| Formula | Symmetry | System | Functional | Result |
|---|---|---|---|---|
| (001) monoclinic BaPbLa$_2$Ga$_2$O$_8$ surface | P2/m | - | r²SCAN | specific surface energy 0.6 J/m² |
| HfNb4C4N | I4/mmm | - | r²SCAN | bulk modulus 297 GPa |
| Fe7Ni3 | C2/m | - | r²SCAN | density ρ 8.17 g/cm3; E$_{compound}$ − E$_{competing}$ phases 39 meV per atom; E$_{coh}$ per atom 4.70 eV/atom; D(E$_F$) 0.68 per eV per atom |
| rhombohedral CaInF$_3$ | R3m | - | an optimally tuned hybrid with spin-orbit coupling | calculated band gap 5.5 eV |
| (11$\bar{2}$0) rhombohedral SnGeTe$_2$ surface | R3m | - | r²SCAN | specific surface energy 0.4 J/m² |
| cubic CuRu$_2$O$_4$ | Fd$\bar{3}$m | double counting: following, bands: r2scan, kelvin: 600 | r2SCAN+DMFT at 600 K | relative change in ρ at one-tenth of the assumed scattering rate 42 %; paramagnetic DMFT electronic thermal conductivity at 600 K 5.2 W/(m K) |
| Cu8Al2Si | C2/m | - | r2SCAN, for the best-conducting or the mean polarisation | energy of the first plasmon for the polarisation of highest conductivity or averaged over polarisations 17.54 eV |
| C3F | R-3m | - | rev-vdW-DF2 | density ρ 3.31 g/cm3; E$_{compound}$ − E$_{competing}$ phases 167 meV per atom |